DFT results

PdNiGe2 in P21/m; vdW-DF-cx; formation energy: -0.33 eV per atom
Ni6Pd3PtCo2 in Pmm2; MACE-MPA-0 (machine-learned potential); formation energy: 0.03 eV per atom
Sn2PbC3 in P3m1; PBEsol; formation energy: 1.00 eV per atom
WNi2Ba3O9 in P63/mmc; PBE+U; formation energy: -2.32 eV per atom
GeSi5 in P3m1; r²SCAN (remark: doubtful: it includes the strain energy of another functional's geometry); formation energy: 0.01 eV per atom
rutile titanium dioxide; PBE; formation energy: -3.00 eV per atom; vs expt.: formation enthalpy -218 kcal/mol (rutile)
TiHfC2 in Pmmn; SevenNet-l3i5 (machine-learned potential); formation energy: -0.91 eV per atom
Ge4SSe2Te in C2/m; PET-OMAD-S (machine-learned potential); formation energy: -0.19 eV per atom
HgMg5S3Te3 in P3m1; PBEsol; formation energy: -0.87 eV per atom
TaSi3C2Ge2 in P3m1; PET-OMAD-S (machine-learned potential) (remark: doubtful: it includes the strain energy of another functional's geometry); formation energy: 0.17 eV per atom
MgHgSe2 in R3m; PBEsol; formation energy: -0.70 eV per atom
Nb2AgNaO6 in R3; PBEsol; formation energy: -2.27 eV per atom